Computed values

formula  system  method  remark  isotropic part of the fluorine-19 hyperfine coupling [MHz]  anisotropic ¹⁹F hyperfine constant b (A∥ = a + 2b) [MHz]
zircon-type HfSiO4  complex of F replacing O and Si on the Hf site (FO–SiHf), charge 0, spin 1/2, about C1 symmetry, nucleus: F with 1 Si at 1.62 Å and 1 Hf at 2.43 Å, part of the defect, 2.78 Å from the atom with the most spin  PBEsol on HSE06 geometries  in a test radical the isotropic part was over 25% off the all-electron value  241  19.6